First-principles data

Pt₂SnTe₆ in P-3m1, -2% [1-100] uniaxial strain
functional: PBE+D3(BJ)-ATM
density of states within about 0.2 eV of the Fermi level: 0.473 states/eV per atom
energy relative to the unstrained cell: 2.427 meV/atom
uniaxial stress, positive in tension: -1.417 GPa

tetragonal lead(II) titanate
functional: PBEsol
lowest optical phonon at the zone centre (negative if imaginary): 89.31 cm⁻¹
mean electronic relative permittivity: 7.186
experimental value: electronic permittivity = 7 (300 K)

Hf₂O₈TiZr in P2, +2% (001) biaxial strain
functional: PBEsol
remark: doubtful
energy relative to the unstrained cell: 8.868 meV/atom

MnZnPI in Cm, +0.75% biaxial strain in the (010) plane
functional: PBE
lattice constant a: 7.105 Å
lattice constant b: 4.189 Å
lattice constant c: 7.561 Å
density: 4.316 g/cm³
mean distance to the nearest neighbour: 2.433 Å
shortest distance from P to its first shell of neighbours: 2.256 Å

MoVS4 in P-6m2, +1% biaxial strain in the (0001) plane
functional: LDA (VWN)
density of states within about 0.2 eV of the Fermi level: 0.526 states/eV per atom
largest spin moment on one atom: 0.000 μB

AlAs₃Ga₃N in Cm
functional: PET-OMAD-S (machine-learned potential)
formation energy: -0.30 eV/atom

SnGe2Te3 in Cm, -3% biaxial strain in the (100) plane, other dimensions held
functional: PBE
mean in-plane stress, positive in tension: -3.530 GPa

MgNbO₆Ta in P-42₁m, +1.5% (100) biaxial strain
functional: PBEsol
volume: 11.5 Å³/atom

AlAs₂B in R3m
functional: GLLB-SC
calculated smallest direct gap: 0.900 eV

CdHgO₂ in P4/mmm, +2.4% (001) biaxial strain
functional: r2SCAN
density of states within about 0.2 eV of the Fermi level: 0.127 states/eV per atom

antiperovskite BInSc₃
functional: PBEsol
density of states within about 0.2 eV of the Fermi level: 0.965 states/eV per atom

Ge₃Si in P-3m1
functional: RPBE
volume: 23.6 Å³/atom

GeO₄Si in P2₁, shear strain of +2.25% between the [001] and [010] directions
functional: PBE
electron effective mass: 0.59 m_e

Hg₄S₅Se₃Zn₄ in Cm
functional: PBEsol
lattice constant a: 15.05 Å
lattice constant b: 4.022 Å
lattice constant c: 14.02 Å
density: 6.484 g/cm³
mean distance to the nearest neighbour: 2.401 Å
β of the conventional cell: 118.1 °

PtPdSi2 in P21/m
functional: PBEsol
volume: 14.7 Å³/atom

zinc-blende GeSi in F-43m
functional: GW (G₀W₀@LDA)
calculated band gap: 0.97 eV
experimental value: Si0.5Ge0.5 (alloy, amorphous): optical gap = 1.45 eV (film, hydrogenated a-Si,Ge:H, about 50 at.% Ge, glow discharge, Tauc plot)

C₂Mo₃V in Pc, -1% (001) biaxial strain
functional: PBEsol
density of states within about 0.4 eV of the Fermi level: 0.566 states/eV per atom
energy relative to the unstrained cell: 4.044 meV/atom
mean in-plane stress, positive in tension: -5.420 GPa

BaCaIP in Pmm2
functional: HSE06
calculated band gap: 1.26 eV

AsSbSeTe₂, 2D form, biaxially strained in plane by +6%
functional: MACE-MPA-0 (machine-learned potential)
remark: without LO-TO splitting
highest zone-center phonon: 177 cm-1

W2O3Se3 in Cmmm, on the lattice of W2O3S3
functional: PBEsol
density of states within about 0.2 eV of the Fermi level: 0.295 states/eV per atom

Si₄Sn in C2/m
functional: r2SCAN+SOC
volume: 22.7 Å³/atom

Be₂GeLiSn in P4/nmm, cell parameters taken from LiBe₂PbGe
functional: PBE
calculated band gap: 0.00 eV

Ge₂NiZr in Pmn2₁
functional: PBEsol
lattice constant a: 3.905 Å
lattice constant b: 5.955 Å
lattice constant c: 5.429 Å
density: 7.766 g/cm³
mean distance to the nearest neighbour: 2.477 Å
shortest distance from Zr to its first shell of neighbours: 2.695 Å

In₂NP in P-4m2
functional: PBE
elastic constant C44: 44.29 GPa